First-principles data

α-Bi2O3 in P21/c, O migration by the vacancy mechanism, charge: -2, path: the easiest by r2SCAN on a learned potential's paths → migration barrier 0.86 eV